Computed values

With r²SCAN, we obtain for BiPd12Y3 (space group P4/mmm) a states at the Fermi level of 0.28 per eV per atom.
Calculations on ZrMnF6 (space group C2/m) with r²SCAN+U+rVV10 yield an electron mass within layers of 4.1 m_e, an electron density of states mass of 3.9 m_e, an effective density of conduction states at 300 K of 1.9e+20 per cm³, a distance to the next conduction band of its spin of 0.06 eV, a distance to the conduction bottom of the other spin of 0.06 eV and a hole mass of 2.2 m_e.